DFT results

- AgCrGeSe3 (Cmcm): DFT (r2SCAN) antiferromagnetic-to-paramagnetic transition temperature 50 K, mean-field estimate of the ordering temperature 121 K, Weiss temperature 55 K, spin-wave bandwidth 43 meV, max. magnon speed 4.4 km/s, minimum magnon velocity v_min 1.7 km/s
- Na2PdIrF8 (P-1), Mössbauer hyperfine parameters of 193Ir: DFT (r2SCAN) nuclear quadrupole splitting of Ir -4.00 mm/s, iridium electric field gradient (Vzz) -25.9 ×10²¹ V/m², EFG asymmetry parameter η at the Ir site 0.12
- La2ScAs2 (P4/mbm): DFT (r2SCAN) spin-wave stiffness 469 meV Å², exchange constant A 0.93 pJ/m
- LiAlO2(100) (γ-LiAlO2 type) with a Pd(001) overlayer: r2SCAN+rVV10 interface distance d_int 2.01 Å
- Y4Pt2Zn5 (P2/m): DFT (r2SCAN) platinum electric field gradient (Vzz) 33.4 ×10²¹ V/m², EFG asymmetry parameter η at the Pt site 0.40
- TmNi2Ge2 (I4/mmm): DFT (r2SCAN) ε′(633 nm) -0.85
- KAu3S2 (P-3m1): r2SCAN+rVV10 gold electric field gradient (Vzz) -41.6 ×10²¹ V/m², EFG asymmetry parameter η at the Au site 0.14
- Cu3MnSe4 (I-42m): DFT (r2SCAN) square root of the per-axis mean-square displacement (MSD) of Cu at 0 K 0.053 Å, square root of the per-axis mean-square displacement (MSD) of Mn at 0 K 0.052 Å, square root of the per-axis mean-square displacement (MSD) of Se at 0 K 0.047 Å
- Nb2O2(SO4)3 (Pna21), Cl atom occupying an O lattice site, on the 4a site, fractional coordinates 0.12, 0.65, 0.23: r2SCAN with HSE06 band edges classical activation energy for non-radiative capture of a hole by the defect with charge 0 2.36 eV
- CrAlSi (Fdd2): r2SCAN with spin–orbit coupling magnetocrystalline anisotropy K 0.17 MJ/m³
- La5Pb3P (P63/mcm), holes: r2SCAN with spin–orbit coupling (remark: The undoped crystal's own electrons and holes change the coefficient by 10 μV/K or more up to 10²⁰ per cm³ at 300 K, up to 10²¹ at 600 K and up to 10²¹ at 900 K, and the second set's often at heavier doping and lower temperature too. Those values, of which some even have their sign reversed, hang on the gap, and on giving electrons and holes the same relaxation time. r2SCAN can close a real gap) peak relaxation-time-normalized power factor at 900 K 1.1 ×10¹⁰ W/(m K² s)
- BaSn2O3 (C2/c): r2SCAN with spin–orbit coupling undoped electrical conductivity over relaxation time along the best-conducting direction at 600 K 3e-05 ×10¹⁸ per Ω m s, second-highest principal conductivity over scattering time at 600 K without doping 2.8e-05 ×10¹⁸ per Ω m s, undoped electrical conductivity over relaxation time along the third principal axis at 600 K 2.1e-05 ×10¹⁸ per Ω m s
- BaNb2O4 (Pbcm), F atom occupying an O lattice site, Wyckoff position 4d (0.49, 0.85, 0.25): r2SCAN with HSE06 band edges (1+/1-) transition level above the valence band 0.32 eV, (1+/1-) transition level below the conduction band 1.14 eV
- Cu2HgSnTe3Se (Cm): r2SCAN+rVV10 square root of the per-axis mean-square displacement (MSD) of Cu at 0 K 0.054 Å, square root of the per-axis mean-square displacement (MSD) of Hg at 0 K 0.045 Å, square root of the per-axis mean-square displacement (MSD) of Sn at 0 K 0.040 Å, square root of the per-axis mean-square displacement (MSD) of Te at 0 K 0.040 Å, square root of the per-axis mean-square displacement (MSD) of Se at 0 K 0.045 Å
- AuSb5 (C2/m), 197Au Mössbauer spectrum: r2SCAN+rVV10 nuclear quadrupole splitting of Au -1.70 mm/s, gold electric field gradient (Vzz) -16.0 ×10²¹ V/m², EFG asymmetry parameter η at the Au site 0.04
- CaAuP (P63/mmc): HSE06 with spin–orbit coupling undoped a-axis Seebeck coefficient at 300 K -94 uV/K, undoped a-axis Seebeck coefficient at 600 K -68 uV/K, undoped a-axis Seebeck coefficient at 900 K -22 uV/K, undoped c-axis Seebeck coefficient at 300 K 31 uV/K, undoped c-axis Seebeck coefficient at 600 K -170 uV/K, undoped c-axis Seebeck coefficient at 900 K -203 uV/K